r2SCAN meta-GGA run on tetragonal Sc₄HfPt₅ (No. 123) finished: average Bader volume of Sc = 10.2 Å3, average Bader volume of Hf = 12.4 Å3, average Bader volume of Pt = 25.2 Å3
r2SCAN+rVV10 run on FeAlH3 (Cmcm) finished: average Bader volume of Fe = 14.1 Å3, average Bader volume of Al = 4.9 Å3, average Bader volume of H = 5.7 Å3
r2SCAN meta-GGA run on AgRhIrO6 (P-31c) finished: average Bader volume of Ag = 15.4 Å3, average Bader volume of Rh = 10.6 Å3, average Bader volume of Ir = 10.9 Å3, average Bader volume of O = 11.5 Å3
r2SCAN+rVV10 run on orthorhombic Rb₃PbCl₅ (No. 62) finished: average Bader volume of Rb = 27.3 Å3, average Bader volume of Pb = 24.4 Å3, average Bader volume of Cl = 33.6 Å3
r2SCAN meta-GGA run on tetragonal SrRuO₄ (No. 88) finished: average Bader volume of Sr = 16.4 Å3, average Bader volume of Ru = 11.4 Å3, average Bader volume of O = 14.9 Å3
r2SCAN meta-GGA run on monoclinic La₂N₂Te (No. 15) finished: average Bader volume of La = 21.2 Å3, average Bader volume of N = 13.7 Å3, average Bader volume of Te = 40.3 Å3
r2SCAN meta-GGA run on orthorhombic palladium diantimonide (No. 58) finished: average Bader volume of Pd = 20.0 Å3, average Bader volume of Sb = 25.9 Å3
r2SCAN meta-GGA run on orthorhombic La₂MnRu₂ (No. 71) finished: average Bader volume of La = 22.2 Å3, average Bader volume of Mn = 16.3 Å3, average Bader volume of Ru = 24.1 Å3
r2SCAN meta-GGA run on Ca5As2OS (Cmc21) finished: average Bader volume of Ca = 14.4 Å3, average Bader volume of As = 43.1 Å3, average Bader volume of O = 18.6 Å3, average Bader volume of S = 32.1 Å3
r2SCAN+rVV10 run on triclinic C₇H₈AgN₃O₄ (No. 2) finished: average Bader volume of Ag = 22.2 Å3, average Bader volume of C = 8.7 Å3, average Bader volume of O = 15.2 Å3, average Bader volume of N = 12.4 Å3, average Bader volume of H = 4.1 Å3
r2SCAN meta-GGA run on hexagonal V₄ZnC₃ (No. 194) finished: average Bader volume of V = 8.6 Å3, average Bader volume of Zn = 17.0 Å3, average Bader volume of C = 10.5 Å3
r2SCAN meta-GGA run on Ca2RhZn3 (R-3m) finished: average Bader volume of Ca = 13.8 Å3, average Bader volume of Rh = 25.1 Å3, average Bader volume of Zn = 19.5 Å3
r2SCAN+U run on monoclinic manganese(II,III) oxide (No. 12) finished: average Bader volume of Mn = 9.3 Å3, average Bader volume of O = 12.6 Å3
r2SCAN meta-GGA run on Sc4AgAl12 (Im-3m) finished: average Bader volume of Sc = 12.2 Å3, average Bader volume of Ag = 30.5 Å3, average Bader volume of Al = 18.3 Å3
r2SCAN+rVV10 run on orthorhombic Pb₂SnS₃ (No. 44) finished: average Bader volume of Pb = 24.2 Å3, average Bader volume of Sn = 22.6 Å3, average Bader volume of S = 27.5 Å3
r2SCAN+rVV10 run on monoclinic Tl₃Ce₂NpS₆ (No. 12) finished: average Bader volume of Tl = 30.8 Å3, average Bader volume of Ce = 20.5 Å3, average Bader volume of Np = 21.1 Å3, average Bader volume of S = 29.8 Å3
r2SCAN+rVV10 run on orthorhombic La₃BiTe₆ (No. 36) finished: average Bader volume of La = 23.9 Å3, average Bader volume of Bi = 31.5 Å3, average Bader volume of Te = 44.6 Å3
r2SCAN meta-GGA run on tetragonal EuAm₃V₄O₁₆ (No. 115) finished: average Bader volume of Eu = 15.1 Å3, average Bader volume of Am = 16.6 Å3, average Bader volume of V = 7.5 Å3, average Bader volume of O = 15.3 Å3
r2SCAN meta-GGA run on monoclinic HfNbNiGe₂ (No. 12) finished: average Bader volume of Hf = 13.8 Å3, average Bader volume of Nb = 16.1 Å3, average Bader volume of Ni = 13.4 Å3, average Bader volume of Ge = 17.6 Å3
r2SCAN+rVV10 run on cubic Fr₂RbAsCl₆ (No. 225) finished: average Bader volume of Fr = 46.4 Å3, average Bader volume of Rb = 25.0 Å3, average Bader volume of As = 13.6 Å3, average Bader volume of Cl = 34.3 Å3
r2SCAN meta-GGA run on K2ZrAs2O6 (P-3m1) finished: average Bader volume of K = 18.5 Å3, average Bader volume of Zr = 10.2 Å3, average Bader volume of As = 21.6 Å3, average Bader volume of O = 15.8 Å3
r2SCAN meta-GGA run on rhombohedral Sc₄Ni₃Pt (No. 166) finished: average Bader volume of Sc = 10.6 Å3, average Bader volume of Ni = 19.9 Å3, average Bader volume of Pt = 26.9 Å3
r2SCAN+rVV10 run on monoclinic Li₃CeSc₂Te₆ (No. 12) finished: average Bader volume of Li = 4.2 Å3, average Bader volume of Ce = 21.9 Å3, average Bader volume of Sc = 12.0 Å3, average Bader volume of Te = 45.1 Å3
r2SCAN meta-GGA run on LiGdAu2 (P63/mmc) finished: average Bader volume of Li = 3.5 Å3, average Bader volume of Gd = 18.5 Å3, average Bader volume of Au = 29.9 Å3
r2SCAN meta-GGA run on cubic HfRuPtZn (No. 216) finished: average Bader volume of Hf = 11.8 Å3, average Bader volume of Ru = 17.9 Å3, average Bader volume of Pt = 20.8 Å3, average Bader volume of Zn = 11.4 Å3
r2SCAN+U run on tetragonal Bi₂CoFeO₆ (No. 99) finished: average Bader volume of Bi = 18.7 Å3, average Bader volume of Co = 8.7 Å3, average Bader volume of Fe = 8.7 Å3, average Bader volume of O = 12.9 Å3
r2SCAN meta-GGA run on orthorhombic ZnMnZrS₄ (No. 74) finished: average Bader volume of Zn = 13.7 Å3, average Bader volume of Mn = 11.2 Å3, average Bader volume of Zr = 12.4 Å3, average Bader volume of S = 26.4 Å3
r2SCAN meta-GGA run on monoclinic KAmHfZrO₆ (No. 8) finished: average Bader volume of K = 16.5 Å3, average Bader volume of Am = 19.3 Å3, average Bader volume of Hf = 9.9 Å3, average Bader volume of Zr = 10.1 Å3, average Bader volume of O = 14.2 Å3
r2SCAN+U+rVV10 run on rhombohedral nickel bromide (No. 166) finished: average Bader volume of Ni = 11.0 Å3, average Bader volume of Br = 30.0 Å3
r2SCAN+rVV10 run on monoclinic BaSiP₂ (No. 15) finished: average Bader volume of Ba = 26.7 Å3, average Bader volume of Si = 8.8 Å3, average Bader volume of P = 31.3 Å3
r2SCAN+rVV10 run on Tl5SbSe4 (C2/m) finished: average Bader volume of Tl = 31.1 Å3, average Bader volume of Sb = 22.4 Å3, average Bader volume of Se = 30.7 Å3
r2SCAN meta-GGA run on Sc2FeSn2 (C2/m) finished: average Bader volume of Sc = 13.1 Å3, average Bader volume of Fe = 18.0 Å3, average Bader volume of Sn = 31.2 Å3